Simulation summary

[mBEEF] C₃NH₅Br, 2D form (remark: doubtful): mean electron effective mass = 8.35 m_e